Calculated properties

At the optB88-vdW//rev-vdW-DF2 level, the reaction Hf(CH3O)(MeCp)2(NH3)* → Hf(CH3O)(MeCp)2* + NH3* on Hf/N-terminated HfN(100) (remark: this method puts whole depositions too far uphill) shows a reaction energy (each species adsorbed separately) of -0.69 eV.
At the HSE06 on r²SCAN+rVV10 geometries level, wurtzite AlN alloyed with Mg and Ge at 16.7% and 16.7% of the cation sites, respectively (stress-free, one quasi-random Al32Mg8Ge8N48 cell, lowest unconstrained path found for polarization reversal in 48 formula units) (remark: not checked against measurements) shows a switching barrier of 79.5 meV per formula unit.
According to ωB97M-V//ωB97X-D3(BJ), gaseous CHFCl2 (name: dichlorofluoromethane) has a Cl 3p share of the extra electron's orbital in the fragmented anion of 79 %, a C 2p share of the extra electron's orbital in the fragmented anion of 16 % and a root-mean-square radius of the extra electron's orbital in the fragmented anion of 2.0 Å.
At the RPBE on r²SCAN geometries level, vacancy-assisted Ni migration in cubic zirconium(IV) carbide (Fm-3m) (on C's site, paired with a vacancy of C) (remark: not checked against measurements) shows a solute-vacancy binding energy (positive if they attract) of 0.16 eV.